Computed values

| Crystal | Symmetry | Case | Functional | Remark | Q_vac (equilibrium, from the most stable site) [eV] |
|---|---|---|---|---|---|
| Os | P6₃/mmc | Ca solute | optB86b-vdW on r2SCAN geometries | the same calculation in r2SCAN missed its lab check on differences between solutes | 5.45 |
| Ti | P6₃/mmc | Cd solute | r2SCAN meta-GGA | this method missed its lab check on differences between solutes; this route is in doubt | 2.82 |